Relaxed structures from a DFT study of interstitial Be at the As core of the 30° Shockley partial in GaAs (F-43m)

They can include metastable forms and reference structures, such as a clean host or a free molecule. Learned potentials proposed many of the starting structures, and made any amorphous part.

The defect in the dipole's cell (As288BeGa288), relaxed in r2SCAN:
577
Lattice="21.4436 -19.6645 0.9696 20.3312 19.6645 -0.8532 0 0 16.0337" pbc="T T T"
As 12.497 9.404 -0.358
Ga 28.725 10.228 -0.284
As 17.197 6.131 -0.181
Ga 26.46 6.937 -0.203
As 19.491 9.394 -0.161
As 26.429 9.39 -0.207
Ga 14.831 10.214 -0.231
Ga 21.807 10.208 -0.155
As 14.858 12.675 -0.203
As 21.916 2.852 -0.07
Ga 17.254 3.68 -0.116
Ga 24.221 3.67 -0.096
As 24.154 6.123 -0.15
Ga 19.516 6.941 -0.149
As 21.808 12.663 -0.119
Ga 17.189 13.488 -0.13
Ga 24.118 13.48 -0.146
As 24.141 15.935 -0.071
Ga 22.029 0.4 0.048
As 17.253 15.944 -0.043
Ga 19.583 16.779 -0.016
Ga 15.161 0.405 0.053
Ga 26.864 -2.859 0.239
Ga 12.987 -2.853 0.28
As 29.298 -6.939 0.404
As 31.645 -3.586 0.397
Ga 10.729 -6.291 0.474
Ga 31.626 -6.068 0.497
As 10.772 -3.879 0.488
As 8.395 -7.002 0.601
Ga 6.102 -2.892 0.732
Ga 34.002 -2.807 0.863
As 6.168 -0.422 0.864
Ga 3.923 0.443 0.968
As 41.222 -0.422 1.104
Ga 38.933 0.414 1.164
As 4.227 2.886 1.207
As 34.164 -0.364 1.281
Ga 6.591 3.685 1.268
As 6.642 6.142 1.371
Ga 34.491 3.749 1.508
As 34.528 6.192 1.538
Ga 8.991 6.919 1.552
Ga 11.332 10.252 1.619
As 11.43 2.81 1.685
As 32.192 2.997 1.677
As 13.692 6.13 1.723
Ga 29.91 6.997 1.674
As 29.894 9.438 1.696
As 9.594 -0.614 1.819
Ga 13.744 3.673 1.795
As 27.624 6.135 1.792
Ga 16.019 6.946 1.807
As 16.004 9.402 1.787
As 22.963 9.389 1.845
Ga 18.328 10.214 1.841
Ga 25.272 10.202 1.807
As 25.265 12.654 1.838
As 18.434 2.858 1.91
As 25.385 2.855 1.912
Ga 20.746 3.671 1.922
Ga 27.682 3.678 1.852
As 20.682 6.123 1.863
Ga 22.994 6.936 1.855
As 18.343 12.67 1.877
Ga 20.662 13.489 1.896
As 30.044 -0.408 1.957
Ga 11.789 0.395 2.045
Ga 25.522 0.402 2.011
As 20.712 15.945 1.98
Ga 23.027 16.778 1.962
As 16.268 -0.413 2.101
As 23.221 -0.42 2.05
Ga 18.568 0.41 2.064
As 18.731 -16.786 2.212
Ga 21.043 -15.956 2.179
As 21.045 -3.684 2.192
Ga 16.408 -2.862 2.217
Ga 23.358 -2.87 2.194
As 21.108 -13.5 2.254
Ga 16.5 -12.666 2.315
Ga 23.429 -12.683 2.265
As 16.504 -10.216 2.337
As 23.452 -10.226 2.292
Ga 18.814 -9.403 2.293
Ga 25.778 -9.414 2.335
As 18.792 -6.951 2.276
As 25.77 -6.957 2.309
Ga 14.156 -6.143 2.347
Ga 21.104 -6.137 2.26
As 14.113 -3.688 2.292
As 28.055 -3.68 2.287
Ga 30.375 -2.821 2.323
Ga 28.097 -6.136 2.381
Ga 9.556 -2.999 2.418
Ga 32.171 0.656 2.379
As 30.455 -10.266 2.484
Ga 11.878 -9.439 2.467
As 11.866 -6.996 2.494
As 32.796 -6.935 2.538
Ga 7.235 -6.199 2.621
As 7.254 -3.756 2.677
Ga 35.138 -6.15 2.759
As 35.192 -3.692 2.845
Ga 7.512 0.415 2.77
Ga 37.548 -2.889 2.94
As 2.838 -0.422 2.974
Ga 0.553 0.423 3.036
As 37.79 -0.435 3.15
Ga 35.508 0.368 3.247
As 7.801 2.832 3.267
As 35.618 2.858 3.463
Ga 10.177 3.589 3.608
As 10.168 6.073 3.597
Ga 33.381 6.992 3.563
Ga 31.085 3.848 3.692
As 31.052 6.264 3.682
Ga 12.497 6.932 3.7
As 12.498 9.407 3.652
Ga 28.738 10.224 3.721
As 14.932 2.856 3.845
As 28.843 2.861 3.844
As 17.193 6.127 3.828
Ga 26.466 6.947 3.802
As 19.493 9.395 3.846
As 26.434 9.399 3.8
Ga 14.83 10.221 3.779
As 14.85 12.684 3.808
As 21.919 2.854 3.935
Ga 17.256 3.673 3.896
Ga 24.222 3.67 3.911
As 24.161 6.124 3.856
Ga 19.515 6.939 3.86
Ga 21.81 10.211 3.853
As 21.819 12.668 3.887
Ga 17.182 13.49 3.884
Ga 24.131 13.488 3.86
As 24.182 15.947 3.933
Ga 22.059 0.403 4.043
Ga 28.915 0.38 3.982
As 17.236 15.946 3.977
Ga 19.564 16.777 3.998
As 19.763 -0.415 4.061
As 26.629 -0.423 4.06
Ga 15.072 0.412 4.085
As 22.187 -16.781 4.176
Ga 17.579 -15.961 4.234
Ga 24.517 -15.951 4.186
As 17.579 -3.687 4.216
As 24.533 -3.692 4.222
Ga 19.88 -2.866 4.186
As 12.754 -0.432 4.181
As 17.641 -13.502 4.302
As 24.588 -13.497 4.271
Ga 19.952 -12.681 4.267
Ga 26.922 -12.686 4.334
As 19.967 -10.225 4.295
Ga 22.285 -9.41 4.293
As 15.327 -6.955 4.337
As 22.268 -6.955 4.274
Ga 17.633 -6.138 4.281
Ga 24.59 -6.145 4.298
Ga 12.948 -2.878 4.294
Ga 26.852 -2.867 4.256
As 13.051 -10.236 4.44
As 26.954 -10.224 4.354
Ga 15.35 -9.405 4.352
As 29.302 -6.937 4.411
As 31.662 -3.584 4.402
Ga 29.291 -9.412 4.461
Ga 10.677 -6.147 4.487
Ga 31.632 -6.067 4.503
As 10.65 -3.674 4.496
As 8.388 -6.993 4.607
Ga 6.168 -2.898 4.726
As 6.404 -0.435 4.823
Ga 34.042 -2.845 4.856
Ga 4.083 0.421 4.942
Ga 32.257 0.651 4.863
As 41.156 -0.422 5.13
Ga 38.868 0.417 5.205
As 4.251 2.876 5.206
As 34.38 -0.43 5.277
Ga 6.601 3.679 5.264
As 6.65 6.14 5.37
Ga 34.512 3.755 5.487
As 34.536 6.196 5.546
As 32.23 2.977 5.64
Ga 8.992 6.929 5.561
Ga 11.332 10.256 5.628
As 11.393 2.794 5.715
As 13.682 6.117 5.736
Ga 29.904 7.005 5.713
As 29.891 9.443 5.717
Ga 13.731 3.654 5.814
Ga 27.672 3.683 5.83
As 27.619 6.139 5.801
Ga 16.013 6.938 5.816
As 16.001 9.396 5.793
Ga 18.328 10.209 5.848
Ga 25.272 10.198 5.816
As 18.442 2.859 5.918
As 25.377 2.855 5.922
Ga 20.753 3.672 5.929
As 20.685 6.124 5.871
Ga 22.997 6.935 5.86
As 22.963 9.387 5.853
As 25.26 12.648 5.852
As 18.345 12.665 5.881
Ga 20.665 13.488 5.899
As 30.245 -0.351 5.951
Ga 18.6 0.41 6.043
Ga 25.483 0.401 6.049
As 20.719 15.944 5.978
Ga 23.034 16.783 5.954
As 16.309 -0.419 6.062
As 23.192 -0.423 6.076
As 18.718 -16.784 6.224
Ga 21.035 -15.954 6.191
As 21.042 -3.685 6.206
Ga 16.417 -2.87 6.21
Ga 23.353 -2.872 6.206
Ga 11.631 0.39 6.239
As 21.104 -13.498 6.264
Ga 16.505 -12.662 6.321
Ga 23.425 -12.676 6.274
As 16.504 -10.211 6.349
As 23.454 -10.22 6.301
Ga 18.814 -9.402 6.304
Ga 25.781 -9.408 6.346
As 18.789 -6.95 6.289
As 25.779 -6.949 6.317
Ga 14.165 -6.158 6.347
Ga 21.101 -6.138 6.271
As 14.124 -3.706 6.282
As 28.079 -3.662 6.291
Ga 30.404 -2.785 6.322
Ga 11.879 -9.444 6.445
As 11.869 -7.002 6.44
Ga 28.109 -6.124 6.387
As 30.455 -10.26 6.494
As 32.793 -6.933 6.549
Ga 7.23 -6.212 6.635
Ga 9.527 -3.003 6.604
As 7.23 -3.771 6.717
Ga 35.133 -6.147 6.779
As 35.177 -3.688 6.881
As 2.869 -0.415 6.918
Ga 7.362 0.439 6.94
Ga 37.528 -2.876 6.961
Ga 0.579 0.424 6.996
As 9.534 -0.611 7.187
As 37.708 -0.416 7.204
Ga 35.412 0.445 7.336
As 7.764 2.856 7.292
As 35.601 2.904 7.483
Ga 10.155 3.603 7.636
As 10.16 6.082 7.61
Ga 33.374 6.995 7.57
Ga 31.087 3.729 7.678
As 31.072 6.182 7.68
Ga 12.494 6.934 7.712
As 12.497 9.407 7.66
Ga 28.725 10.225 7.733
As 28.815 2.885 7.842
As 17.199 6.134 7.836
Ga 26.46 6.936 7.814
As 26.429 9.389 7.81
Ga 14.832 10.216 7.786
As 14.858 12.676 7.814
Ga 29.001 0.44 7.915
As 14.952 2.855 7.853
As 21.916 2.852 7.947
Ga 17.265 3.683 7.901
Ga 24.221 3.67 7.921
As 24.154 6.123 7.867
Ga 19.519 6.942 7.868
As 19.492 9.395 7.856
Ga 21.808 10.208 7.862
As 21.808 12.663 7.897
Ga 17.189 13.489 7.888
Ga 24.117 13.479 7.869
As 24.14 15.934 7.944
As 26.701 -0.411 8.035
As 17.253 15.944 7.973
Ga 19.583 16.779 8
As 19.727 -0.415 8.085
Ga 15.216 0.418 8.068
Ga 22.029 0.4 8.065
As 22.195 -16.781 8.176
Ga 17.58 -15.956 8.249
Ga 24.525 -15.953 8.187
As 17.565 -3.683 8.229
As 24.544 -3.684 8.228
Ga 19.87 -2.865 8.197
As 12.968 -0.455 8.15
As 17.64 -13.498 8.312
As 24.591 -13.498 8.272
Ga 19.952 -12.68 8.278
Ga 26.926 -12.695 8.339
As 19.971 -10.224 8.303
Ga 22.288 -9.407 8.302
As 22.274 -6.953 8.281
Ga 17.623 -6.137 8.292
Ga 24.596 -6.139 8.305
Ga 12.998 -2.912 8.303
Ga 26.864 -2.859 8.256
As 13.032 -10.219 8.449
As 26.955 -10.231 8.362
Ga 15.34 -9.406 8.364
As 15.314 -6.953 8.356
As 29.298 -6.94 8.422
As 31.646 -3.586 8.415
Ga 29.29 -9.415 8.473
Ga 10.729 -6.3 8.486
Ga 31.626 -6.068 8.515
As 10.764 -3.888 8.479
As 8.394 -7.005 8.615
Ga 6.103 -2.898 8.736
Ga 34.002 -2.807 8.881
As 6.146 -0.424 8.871
Ga 3.904 0.446 8.984
As 41.222 -0.422 9.119
Ga 38.933 0.414 9.179
As 4.225 2.886 9.226
As 34.165 -0.364 9.298
Ga 6.59 3.686 9.292
As 6.642 6.143 9.391
Ga 34.491 3.748 9.525
As 34.529 6.191 9.555
Ga 8.991 6.917 9.586
Ga 11.331 10.251 9.639
As 11.428 2.815 9.715
As 32.192 2.996 9.694
As 13.691 6.131 9.743
Ga 29.911 6.996 9.691
As 29.894 9.438 9.714
As 9.575 -0.603 9.773
Ga 13.747 3.675 9.816
As 27.624 6.135 9.81
Ga 16.019 6.946 9.825
As 16.003 9.402 9.805
Ga 25.273 10.202 9.823
As 18.435 2.858 9.93
As 25.385 2.855 9.929
Ga 20.748 3.671 9.939
Ga 27.682 3.678 9.869
As 20.682 6.124 9.881
Ga 22.995 6.936 9.872
As 22.964 9.39 9.862
Ga 18.328 10.214 9.858
As 18.342 12.67 9.894
As 25.265 12.655 9.855
Ga 20.662 13.488 9.913
As 30.045 -0.408 9.974
Ga 25.523 0.402 10.028
As 20.711 15.944 9.996
Ga 23.026 16.778 9.977
As 16.277 -0.415 10.13
As 23.222 -0.42 10.067
Ga 11.804 0.409 10.101
Ga 18.578 0.411 10.089
As 18.731 -16.786 10.228
Ga 21.043 -15.955 10.196
As 21.047 -3.684 10.209
Ga 16.415 -2.868 10.236
Ga 23.359 -2.87 10.211
As 21.108 -13.5 10.271
Ga 16.5 -12.667 10.331
Ga 23.429 -12.683 10.282
As 23.452 -10.226 10.309
Ga 18.814 -9.404 10.31
As 18.793 -6.951 10.293
As 25.77 -6.957 10.326
Ga 21.105 -6.137 10.276
As 14.118 -3.692 10.328
As 28.055 -3.68 10.304
Ga 30.376 -2.821 10.34
As 16.505 -10.216 10.354
Ga 25.778 -9.414 10.354
Ga 14.162 -6.147 10.375
Ga 28.097 -6.136 10.398
Ga 9.547 -3.023 10.404
Ga 32.172 0.655 10.395
As 30.454 -10.267 10.507
Ga 11.879 -9.44 10.486
As 11.868 -6.993 10.51
As 32.796 -6.936 10.556
Ga 7.235 -6.2 10.633
As 7.245 -3.752 10.694
Ga 35.137 -6.15 10.777
Ga 7.465 0.433 10.776
As 35.193 -3.692 10.863
Ga 37.548 -2.889 10.957
As 2.832 -0.422 10.993
Ga 0.548 0.422 11.054
As 37.792 -0.435 11.167
Ga 35.509 0.367 11.264
As 7.811 2.834 11.286
As 35.618 2.857 11.479
As 10.171 6.048 11.623
Ga 33.381 6.991 11.58
Ga 10.209 3.554 11.69
Ga 31.086 3.848 11.709
As 31.053 6.263 11.699
Ga 12.493 6.924 11.726
As 12.497 9.4 11.67
Ga 28.739 10.224 11.739
As 17.192 6.127 11.846
Ga 26.467 6.948 11.819
As 26.434 9.401 11.817
Ga 14.828 10.218 11.797
As 14.849 12.681 11.826
As 14.926 2.866 11.871
As 28.844 2.861 11.861
Ga 17.257 3.674 11.915
Ga 24.223 3.671 11.928
As 24.162 6.125 11.874
Ga 19.514 6.939 11.878
As 19.492 9.394 11.864
Ga 21.809 10.21 11.871
As 21.819 12.668 11.904
Ga 17.181 13.488 11.902
Ga 24.132 13.488 11.877
As 24.18 15.947 11.95
Ga 28.916 0.38 11.999
As 21.92 2.855 11.953
As 17.236 15.944 11.994
Ga 19.563 16.777 12.015
As 19.767 -0.416 12.084
As 26.63 -0.422 12.076
Ga 15.1 0.433 12.116
Ga 22.063 0.404 12.061
As 22.185 -16.781 12.193
Ga 24.514 -15.951 12.205
As 17.581 -3.688 12.236
As 24.534 -3.692 12.239
Ga 19.883 -2.867 12.204
Ga 17.579 -15.962 12.251
As 17.641 -13.503 12.318
As 24.587 -13.496 12.289
Ga 19.952 -12.682 12.284
As 19.968 -10.225 12.312
Ga 22.285 -9.41 12.31
As 22.269 -6.955 12.29
Ga 17.636 -6.14 12.298
Ga 24.59 -6.145 12.315
Ga 26.852 -2.867 12.273
Ga 12.962 -2.846 12.324
As 12.727 -0.38 12.318
Ga 26.921 -12.687 12.355
As 26.954 -10.225 12.372
Ga 15.352 -9.408 12.37
As 15.331 -6.959 12.361
As 29.302 -6.936 12.429
As 31.662 -3.584 12.419
As 13.052 -10.237 12.458
Ga 29.29 -9.41 12.481
Ga 10.678 -6.171 12.51
Ga 31.632 -6.067 12.521
As 10.647 -3.662 12.522
As 8.383 -6.989 12.625
Ga 10.011 -0.692 12.551
Ga 6.162 -2.891 12.746
As 6.391 -0.429 12.847
Ga 34.042 -2.845 12.873
Ga 32.257 0.65 12.88
Ga 4.071 0.421 12.965
As 41.156 -0.423 13.15
Ga 38.868 0.416 13.223
As 4.248 2.876 13.224
As 34.381 -0.431 13.294
Ga 6.6 3.672 13.286
As 6.652 6.135 13.388
Ga 34.513 3.754 13.504
As 34.537 6.195 13.563
Ga 8.996 6.923 13.58
Ga 11.331 10.254 13.645
As 11.397 2.631 13.749
As 32.23 2.976 13.657
Ga 29.905 7.006 13.729
As 29.892 9.445 13.734
Ga 13.678 3.619 13.84
Ga 27.673 3.683 13.847
As 13.672 6.091 13.755
As 27.619 6.14 13.818
Ga 16.002 6.925 13.834
As 15.996 9.387 13.81
Ga 25.273 10.201 13.834
As 18.441 2.86 13.937
As 25.378 2.856 13.939
Ga 20.752 3.672 13.946
As 20.685 6.124 13.888
Ga 22.997 6.936 13.877
As 22.964 9.389 13.87
Ga 18.323 10.204 13.865
As 18.344 12.662 13.898
As 25.262 12.652 13.87
Ga 20.663 13.486 13.917
As 30.245 -0.351 13.968
As 20.718 15.942 13.995
Ga 23.033 16.782 13.974
As 16.306 -0.418 14.095
As 23.195 -0.422 14.094
Ga 18.597 0.412 14.063
Ga 25.485 0.402 14.066
As 18.718 -16.785 14.241
Ga 21.034 -15.954 14.208
As 21.043 -3.686 14.224
Ga 16.412 -2.871 14.226
Ga 23.354 -2.872 14.223
As 21.104 -13.499 14.281
Ga 16.506 -12.664 14.338
Ga 23.424 -12.676 14.292
As 23.453 -10.22 14.318
Ga 18.815 -9.403 14.322
As 18.791 -6.95 14.307
As 25.779 -6.948 14.334
Ga 21.103 -6.138 14.289
As 14.118 -3.7 14.309
As 28.078 -3.66 14.308
Ga 30.404 -2.785 14.339
Be 11.669 0.41 14.336
As 16.506 -10.214 14.367
Ga 25.781 -9.407 14.363
Ga 14.168 -6.151 14.365
Ga 28.108 -6.123 14.404
As 30.455 -10.264 14.51
Ga 11.879 -9.444 14.462
As 11.873 -6.999 14.465
As 32.792 -6.934 14.566
Ga 7.232 -6.204 14.658
As 7.223 -3.761 14.738
Ga 9.514 -2.981 14.679
Ga 35.132 -6.148 14.796
As 35.177 -3.688 14.898
As 2.868 -0.416 14.943
Ga 37.528 -2.877 14.978
Ga 0.58 0.423 15.017
Ga 7.392 0.425 14.967
As 37.708 -0.417 15.222
As 9.614 -0.549 15.252
As 7.77 2.851 15.308
Ga 35.412 0.445 15.354
As 35.602 2.903 15.5
Ga 10.178 3.574 15.618
As 10.164 6.062 15.619
Ga 33.374 6.994 15.586
Ga 31.087 3.729 15.694
As 31.072 6.182 15.697
Ga 12.49 6.929 15.724
Ga 29.002 0.44 15.932
As 14.945 2.849 15.866
As 28.816 2.885 15.859
As 12.896 -0.41 16.068
As 19.727 -0.415 16.101
As 26.702 -0.41 16.052
As 22.194 -16.782 16.193
Ga 24.523 -15.953 16.204
As 17.563 -3.682 16.246
As 24.544 -3.684 16.245
Ga 19.868 -2.866 16.213
Ga 17.58 -15.957 16.267
As 17.64 -13.499 16.33
As 24.59 -13.498 16.289
Ga 19.952 -12.68 16.295
As 19.971 -10.224 16.321
Ga 22.288 -9.407 16.319
As 22.275 -6.953 16.299
Ga 17.623 -6.135 16.309
Ga 24.596 -6.139 16.322
Ga 26.926 -12.696 16.354
As 26.955 -10.232 16.378
Ga 15.341 -9.407 16.379
As 15.316 -6.955 16.37
As 13.032 -10.219 16.466
Ga 29.289 -9.414 16.487
